First-principles data

Compound & Symmetry & Functional & Compression modulus [GPa] \\
\hline
Sc11Ge10 & I4/mmm & r²SCAN+rVV10 & 94 \\
NbTa2Se2S4 & Cm & r²SCAN+D4 & 45 \\
Sn3SbTe6 & P2_1/m & r²SCAN+rVV10 & 30 \\
Ti4O & Pmmm & r2SCAN & 145 \\
Mg3ZnTe4 & P-4m2 & r²SCAN+rVV10 & 41 \\
Cu3Pt2Tb & P6/mmm & r2SCAN & 157 \\
Cu2ZnSnSe2S2 & C2 & r2SCAN & 70 \\
Na5P3O10·6H2O & P-1 & r2SCAN & 36 \\
BiCd & C2/m & r²SCAN+D4 & 38 \\
InSb2Se3 & P-3m1 & r²SCAN+rVV10 & 32 \\
Sr9Sn3N2 & P-3m1 & r2SCAN & 35 \\
Na3AsS3 & P213 & r²SCAN+rVV10 & 27 \\
TiLi2Cs2O4 & P-1 & r2SCAN & 40 \\
La2GeS & R-3m & r²SCAN+rVV10 & 66 \\
WZr15Ca16O48 & P-1 & PBEsol & 161 \\
Fe6LiGe5 & R-3m & r2SCAN & 116 \\
ScBa5O6 & C2/m & r2SCAN & 84 \\
OsTh2Ge & P2_1/m & r²SCAN+rVV10 & 101 \\
Sr2Cu3O5 & Cmmm & r²SCAN+U & 115 \\
Cd4Ag7CaGe4S16 & P1 & r2SCAN & 50 \\
Ru3Ni3Ce2B4 & P2/m & r2SCAN & 213 \\
RuSr3LiO6 & R-3c & r2SCAN & 106 \\
ZnCa2N & Cmcm & r2SCAN & 47 \\
Zn2Cu3La2 & Cmcm & r²SCAN+rVV10 & 75 \\
In2Nb3TaC2 & P3m1 & r²SCAN+rVV10 & 179 \\
monoclinic copper germanium sulfide & - & r²SCAN+rVV10 & 86 \\
Ti10Ge3As3 & P-62m & LDA & 150 \\
Cd(SH)Cl & P63mc & r²SCAN+rVV10 & 27 \\
PdFe2MgO6 & R3 & r²SCAN+U & 200 \\
Na2Zn11Mo12O48 & P1 & r²SCAN+U & 65 \\
Ru2TaLu & Fm-3m & r2SCAN & 204 \\
Y2Ce2O7 & Fd-3m & r2SCAN & 146 \\